PuSb (plutonium monoantimonide) in #225, (001) face, 6.1 Å film
functional: optB86b-vdW
electronic DOS in a window of about ±0.2 eV centered on the Fermi energy: 4.452 states/eV per atom
spin polarization around the Fermi energy: 97.02 %
maximum site-projected spin moment: 5.102 Bohr magnetons

Au3Sb2, (0001) slab, about 8 Å thick, with Pt for the outermost Au
functional: DFT-PBEsol
electronic DOS in a window of about ±0.2 eV centered on the Fermi energy: 0.536 states/eV per atom

(010) ScFeCo2Sb2 surface in #31, 8.2 Å film
functional: DFT-HSE06
electronic DOS in a window of about ±0.2 eV centered on the Fermi energy: 0.205 states/eV per atom
spin polarization around the Fermi energy: 85.64 %
maximum site-projected spin moment: 3.239 Bohr magnetons

(001) MnPt3Cu surface in #63, 7.7 Å film
functional: DFT-HSE06
remark: not the ground state
electronic DOS in a window of about ±0.2 eV centered on the Fermi energy: 0.362 states/eV per atom
spin polarization around the Fermi energy: -4.15 %
maximum site-projected spin moment: 4.531 Bohr magnetons

FeCo5 in P-62m
functional: DFT (LDA)
electronic DOS in a window of about ±0.2 eV centered on the Fermi energy: 1.292 states/eV per atom
spin polarization around the Fermi energy: -23.63 %
maximum site-projected spin moment: 2.358 Bohr magnetons

TiSi (titanium monosilicide) in #65, (010) face, 12.4 Å film
functional: DFT-r2SCAN
electronic DOS in a window of about ±0.2 eV centered on the Fermi energy: 0.634 states/eV per atom

(100) La3InSn3 surface in #12, 11.4 Å film
functional: DFT-PBEsol
electronic DOS in a window of about ±0.2 eV centered on the Fermi energy: 0.849 states/eV per atom

(110) Ta5W4Al surface in #123, 6.9 Å film
functional: r²SCAN+SOC
remark: doubtful
electronic DOS in a window of about ±0.2 eV centered on the Fermi energy: 0.860 states/eV per atom

(001) TaPt3Ni surface in #15, 4.4 Å film
functional: HSE12s
electronic DOS in a window of about ±0.2 eV centered on the Fermi energy: 0.570 states/eV per atom

(110) HfIrCuAl surface in #216, 8.8 Å film
functional: DFT-PBEsol
electronic DOS in a window of about ±0.2 eV centered on the Fermi energy: 0.567 states/eV per atom

LaYPS in #160
functional: MS-B86bl
electronic DOS in a window of about ±0.2 eV centered on the Fermi energy: 0.335 states/eV per atom
avg. Fermi velocity vF: 7.038 10⁵ m/s

(110) Mg3TiNi4 surface in #123, 4.2 Å film
functional: DFT-HSE06
electronic DOS in a window of about ±0.2 eV centered on the Fermi energy: 0.487 states/eV per atom